Computed values

pyrochlore yttrium hafnate in Fd-3m | PBEsol | atomic volume 12.8 Å³/atom
Ti3Mg2O2N3 in I4/mmm, (001) face | r²SCAN | surface energy per unit area 1.05 J m⁻²
Zn7PbGe8As16 in P1 | HSE06 | ΔE_f -0.15 eV atom⁻¹
CuNi5Ge2 in I4/mmm, (101) face | the study of adsorption in HSE06 (starting from r2SCAN's structures) (remark: on one of two sides that nearly tie) | ΔE_H* (HSE06) -0.95 eV | HSE06 adsorption energy of CH3 0.34 eV | ΔE_ads(H) − ΔE_ads(CH3) (HSE06) -1.29 eV